Simulation summary

At the r2SCAN, at 300 K with vibrations level, TiV3B8 [P6/mmm] shows a mean atomic volume at T = 300 K (r²SCAN, lattice vibrations included) of 8.03 Å³ per atom.